Simulation summary

When Ge₃SnO₆ (space group R-3) is calculated with AM05, the computed band gap Eg is 0.93 eV.
When SrCoRuGe₂ (space group I-4m2) is calculated with HSE06, the E_form is -0.39 eV/atom.